crystal & method & remark & result \\
\hline
elementary step CH$_{3}$CO* + * → CH$_{3}$C* + O* on Ru(10$\bar{1}$1) & harmonic transition-state theory on RPBE//rev-vdW-DF2 & - & 200 °C forward rate constant, log10(k/s⁻¹) 7.3; 300 °C forward rate constant, log10(k/s⁻¹) 8.3; 400 °C forward rate constant, log10(k/s⁻¹) 9.0; 300 °C reverse rate constant per site at unit coverages, log10(k/s⁻¹) -2.5 \\
the reaction CH3OH* + O* → CH3O* + OH* on Mo(321) & harmonic transition-state theory on RPBE//rev-vdW-DF2 & a lower minimum lies just before the saddle; no saddle was found on the path & log10 of the site-normalized forward rate constant in s⁻¹ at unit coverages, 200 °C 11.7; log10 of the site-normalized forward rate constant in s⁻¹ at unit coverages, 300 °C 11.9; log10 of the site-normalized forward rate constant in s⁻¹ at unit coverages, 400 °C 12.0 \\
surface step CCHCHCHCCH$_{2}$CH$_{2}$CO* + O* → CCHCHCHCCHCH$_{2}$CO* + OH* on the (111) face of rhodium & harmonic transition-state theory on RPBE//rev-vdW-DF2 & - & log10 of the site-normalized forward rate constant in s⁻¹ at unit coverages, 200 °C 0.8; log10 of the site-normalized forward rate constant in s⁻¹ at unit coverages, 300 °C 3.0; log10 of the site-normalized forward rate constant in s⁻¹ at unit coverages, 400 °C 4.5; 300 °C reverse rate constant per site at unit coverages, log10(k/s⁻¹) 5.7 \\
SiBr$_{2}$Cl* dissociation into SiBr$_{2}$* and Cl* on the Si-terminated C49-TiSi$_{2}$(021) surface (a < c < b) & harmonic transition-state theory on optB88-vdW//rev-vdW-DF2 & the same calculation in rev-vdW-DF2 missed its lab check on barriers; the saddle has no imaginary mode on a rigid slab; the barrier may be too low, as DFT didn't follow the whole path & 200 °C forward rate constant, log10(k/s⁻¹) 8.1; 300 °C forward rate constant, log10(k/s⁻¹) 8.8; 400 °C forward rate constant, log10(k/s⁻¹) 9.4; 300 °C reverse rate constant per site at unit coverages, log10(k/s⁻¹) 4.1 \\
dissociation of adsorbed SiH$_{3}$OH into SiH$_{2}$OH* and H* on Si-terminated Mo$_{3}$Si(110) & harmonic transition-state theory on optB88-vdW//rev-vdW-DF2 & the same calculation in rev-vdW-DF2 missed its lab check on barriers; no saddle was found on the path & 200 °C forward rate constant, log10(k/s⁻¹) 10.1; 300 °C forward rate constant, log10(k/s⁻¹) 10.7; 400 °C forward rate constant, log10(k/s⁻¹) 11.2; 300 °C reverse rate constant per site at unit coverages, log10(k/s⁻¹) 13.1; base-10 logarithm of the reactive sticking coefficient at 300 °C 0.0 \\
elementary step CHCH$_{2}$CHC* + * → CCH$_{2}$CHC* + H* on Ir(211) & harmonic transition-state theory on r2SCAN+rVV10//rev-vdW-DF2 & the same calculation in rev-vdW-DF2 missed its lab check on barriers & 200 °C forward rate constant, log10(k/s⁻¹) 12.4; 300 °C forward rate constant, log10(k/s⁻¹) 12.5; 400 °C forward rate constant, log10(k/s⁻¹) 12.6; 300 °C reverse rate constant per site at unit coverages, log10(k/s⁻¹) 4.3 \\
reaction MoCl5* + SiH3* → MoCl4* + SiH3Cl* on Si-terminated hexagonal MoSi2(10-11) & harmonic transition-state theory on r2SCAN+rVV10//rev-vdW-DF2 & the same calculation in rev-vdW-DF2 missed its lab check on barriers; the surface itself rearranges; close to its periodic image, so may depend on the cell's size; only an estimate, as no saddle converged & log10 of the site-normalized forward rate constant in s⁻¹ at unit coverages, 200 °C -1.8; log10 of the site-normalized forward rate constant in s⁻¹ at unit coverages, 300 °C 0.8; log10 of the site-normalized forward rate constant in s⁻¹ at unit coverages, 400 °C 2.6; 300 °C reverse rate constant per site at unit coverages, log10(k/s⁻¹) 5.1 \\
AlClI$_{2}$* → AlI$_{2}$* + Cl* on Al/Sc-terminated Al$_{3}$Sc(111) & harmonic transition-state theory on rev-vdW-DF2 & this method missed its lab check on barriers & 200 °C forward rate constant, log10(k/s⁻¹) 9.5; 300 °C forward rate constant, log10(k/s⁻¹) 10.1; 400 °C forward rate constant, log10(k/s⁻¹) 10.5; 300 °C reverse rate constant per site at unit coverages, log10(k/s⁻¹) 10.0; base-10 logarithm of the reactive sticking coefficient at 300 °C 0.0 \\